Compound, Case, Functional, Remark, Molecular adsorption energy (negative if bound) [eV]
bare tungsten(110), "phenylphosphonic acid adsorbed, lateral cell area: 1.13 nm²", rev-vdW-DF2//r2SCAN+rVV10, this method missed its lab check on desorption, -3.86
"methylated amorphous SiO2 (a model of SiOCH), with 2.8 Si-CH3 and 1.4 OH per nm²", "bis(ethylcyclopentadienyl)ruthenium adsorbed on a full inhibitor layer of 1,3-diisopropylimidazol-2-ylidene (bound by IiPr + H* → C9H17N2*; 0.7 per nm²), 1.45 nm² cell", ωB97M-V//r2SCAN+rVV10, not checked against measurements; one patch of a glass that a learned potential made; the slab may have a lower form, -0.96
a-Si₃N₄ with 4.3 NH₂/nm² and 4.3 NH/nm², "H2 adsorbed on a full inhibitor layer of acetylacetone (enol) (bound by Hacac + NH2* → C5H7O2* + NH3; 3.4 per nm²), lateral cell area: 1.16 nm²", ωB97M-V//r2SCAN+rVV10, r2SCAN+rVV10 missed its lab check on layers' densities and losses; one patch of a glass that a learned potential made; the slab has a lower form, -0.09
bare ruthenium(0001), "Hf(NO3)4 adsorbed on a full inhibitor layer of acetic acid (bound by AcOH → C2H3O2* + ½ H2; 7.6 per nm²), less one molecule per cell,, lateral cell area: 1.57 nm²", r2SCAN+rVV10, "not checked against measurements; the adsorbed precursor has a lower state, perhaps behind a barrier; the adsorbed precursor is ionized, so this holds only at about one per cell", -0.81
bare Cu(111), "(tert-butyl)(dimethylamino)dimethylsilane adsorbed, 0.88 nm² cell", r2SCAN+rVV10, -, -0.89
amorphous Al₂O₃ with 7.2 OH/nm², "MoO2Br2 adsorbed on a full inhibitor layer of bis(dimethylamino)dimethylsilane (bound by SiMe2(NMe2)2 + H* → SiC4H12N* + C2H7N; 1.8 per nm²), less one molecule per cell,, lateral cell area: 1.11 nm²", r2SCAN+rVV10, not checked against measurements; includes a rearrangement of the surface; one patch of a glass that a learned potential made; the slab has a lower form, -1.56